{"compound": "triclinic CsK2TiBr6", "space_group": "P1", "method": "r2SCAN+U+rVV10 shifted to the HSE06 gap", "calculated blueshift of the absorption onset from the bandgap [eV]": 1.15, "direct absorption onset at α = 10 μm⁻¹ [eV]": 4.12, "589 nm absorption coefficient due to k-conserving transitions [per μm]": 0.00, "ideal solar cell efficiency for a 0.5 μm thick absorber with direct absorption only [%]": 1.5}